First-principles data

Compound & Symmetry & Functional & Mean distance from the Cu site to its 12 nearest neighbours [Å] \\
\hline
CuAl & P2/m & DFT-r2SCAN & 2.650 \\